Calculated properties

Crystal & Space group & Theory & Computed electronic band gap [eV] \\
\hline
PNO & I2₁2₁2₁, #24 & HSE06 & 6.8 \\